DFT results

FeIr3 [Pm-3m], transition: Néel
functional: r2SCAN disordered spins
mean-field estimate of T_N from the spin-disordered state: 473 K